Within r2SCAN+rVV10, an N atom (bonded to 2 H and C, and to Al of the surface; donating an H bond to O) of intact adsorbed aniline on hydroxylated (0001)-oriented α-Al2O3 slab with 5.1 singly coordinated and 5.1 bridging OH groups per nm² (θ = 0.73 nm⁻²) (remark: at best metastable, as a reacted form is lower; a bond of the surface opens) is found to have a minimum N–H bond length of 1.02 angstrom, a longest N-H bond distance of 1.03 angstrom, a d_N-C of 1.45 angstrom, a d(N–Al_surf) of 2.03 angstrom, a H···O distance of the donated hydrogen bond of 2.20 angstrom and a height above the topmost non-hydrogen atom of the adsorbate-free surface of 0.0 angstrom.
Within r2SCAN+rVV10, a surface N atom (bonded to 2 H and Si, and to B of the adsorbate; donating 2 H bonds to N; 0.1 Å above the adsorbate-free surface's top heavy atom) beside intact adsorbed BCl3 on β-Si3N4(10-10) with 4.5 NH2 and 4.5 NH per nm² (coverage 0.76 per nm²) is found to have a minimum N–H bond length of 1.03 angstrom, a longest N-H bond distance of 1.04 angstrom, a d_N-Si of 1.84 angstrom, a N–B(ads) bond length of 1.58 angstrom and a minimum d(H···A) for hydrogen bonds donated to N of 1.92 angstrom.